Computed values

According to r2SCAN with HSE06 band edges, a substitutional cerium impurity at the aluminum site (CeAl) in YAG (Y3Al5O12) (on the 16a site with 6 O neighbours at a mean 1.92 Å) (remark: less sure for a partly filled d or f shell; the host's gap may be too narrow; not checked against measurements) has a donor level (1+/0) above Ev of 3.98 eV and a donor level (1+/0) below Ec of 2.27 eV.